According to r2SCAN meta-GGA, hexagonal PuMnGe in P6<sub>3</sub>/mmc has a volume of 19.5 Å3/atom.
At the r2SCAN meta-GGA level, cubic Hf<sub>2</sub>Ni<sub>3</sub>Al<sub>5</sub> in Fm-3m shows a volume of 14.8 Å3/atom.
According to r2SCAN+rVV10, a rock salt barium telluride(100) slab in Fm-3m has a surface formation energy of 0.38 J m⁻².
At the r2SCAN meta-GGA level, orthorhombic YPdZn in Pnma shows a shear modulus G of 25 GPa and a tensile modulus of 70 GPa.